Computed values

scalar-relativistic ωB97M-V gives an isolated pair of neutral O and Y atoms (lowest electronic state found, relative to the separate atoms) (remark: not checked against measurements) an interaction energy (0.15 Å apart) of 10306.2 eV, an interaction energy (0.2 Å apart) of 6038.7 eV, an interaction energy (0.25 Å apart) of 3857.6 eV, an interaction energy (0.3 Å apart) of 2541.2 eV, an interaction energy (0.35 Å apart) of 1730.8 eV and an interaction energy (0.4 Å apart) of 1218.3 eV.
scalar-relativistic r²SCAN predicts that an isolated Li⁰–Co⁰ atom pair (lowest electronic state found, relative to the separated-atom limit) (remark: not checked against measurements) has an interaction energy (0.07 Å apart) of 10047.2 eV, an interaction energy (0.1 Å apart) of 5904.1 eV, an interaction energy (0.125 Å apart) of 4138.8 eV, an interaction energy (0.15 Å apart) of 3041.3 eV, an interaction energy (0.2 Å apart) of 1771.7 eV and an interaction energy (0.25 Å apart) of 1094.1 eV.
scalar-relativistic CCSD(T) predicts that an isolated Zr⁰–Sn⁰ atom pair (lowest electronic state found, relative to the separated-atom limit) (remark: not checked against measurements) has an interaction energy (1.6 Å apart) of 21.69 eV, an interaction energy (2 Å apart) of 2.676 eV, an interaction energy (2.2 Å apart) of -0.340 eV and an interaction energy (2.4 Å apart) of -1.438 eV.
scalar-relativistic MP2 gives an isolated pair of neutral Mg and Ni atoms (lowest electronic state found, relative to the separate atoms) (remark: not checked against measurements) an interaction energy (1 Å apart) of 50.92 eV and an interaction energy (1.1 Å apart) of 31.75 eV.